Simulation summary

At the DD-PBE0 on HSE06 geometries level, calcium substituting for aluminum neighboring zinc substituting for aluminum in alpha-Al2O3 (charge -1, spin 1/2, about C1 symmetry, nucleus: Al with 6 O at 1.82 to 1.97 Å, 1.97 Å from the atom with the most spin) (remark: the isotropic part lacks core polarization) shows a ²⁷Al isotropic hyperfine coupling constant of -17.3 MHz and a ²⁷Al dipolar hyperfine coupling b (A∥ = a_iso + 2b) of 0.49 MHz.

At the PBEsol on HSE06 geometries level, Ca on Al's site next to Zn on Al's site in wurtzite AlN (P63mc) (charge 0, spin 1, about C1 symmetry, nucleus: Al with 4 N at 1.86 to 1.90 Å, 1.9 Å from the atom with the most spin, the higher in isotropic coupling's size of 2 such) (remark: the isotropic part lacks core polarization) shows a ²⁷Al isotropic hyperfine coupling constant of -8.86 MHz and a ²⁷Al dipolar hyperfine coupling b (A∥ = a_iso + 2b) of 0.22 MHz.